Computed values

ZnPd₅As (space group P4/mmm, #123) | PBEsol | bulk modulus 176 GPa
MnFe₂Co₃Si₆ (space group C2/m, #12) | PBEsol | net magnetic moment 0.12 μB/atom
ordered KNa₀.₅Li₀.₅S (space group P4̄m2, #115) | PET-MAD-S 1.6 (machine-learned potential) (remark: without LO-TO splitting) | highest zone-center phonon frequency 309 cm-1
K₂LiGaF₆ (space group Fm3̄m, #225), on the lattice of K2LiAlF6 | r²SCAN | mean distance to the nearest neighbour 2.079 Å | mean distance from the Ga site to its 6 nearest neighbours 1.897 Å
Ba₂SnPb₃O₆ (space group P1, #1) | BEEF-vdW | energy of mixing from BaSn2O3 and BaPb2O3 in the C2/c structure -6.282 meV/atom
ordered Cd₀.₅Zn₀.₅Au (space group P4/mmm, #123) | rMS-RPBEl | formation energy -0.16 eV/atom
RuCuAl6 (space group Cmmm) | r²SCAN | density 4.567 g/cm³ | mean distance to the nearest neighbour 2.608 Å | lattice constant a 5.461 Å | lattice constant b 15.16 Å | lattice constant c 2.867 Å | mean distance from the Ru site to its 12 nearest neighbours 2.642 Å
ordered MgCd₁.₅Zn₀.₅Sc (space group P4̄m2, #115) | r²SCAN | density 5.597 g/cm³ | mean distance to the nearest neighbour 2.943 Å | lattice constant a 4.830 Å | lattice constant c 6.883 Å | mean distance from the Cd site to its 8 nearest neighbours 2.977 Å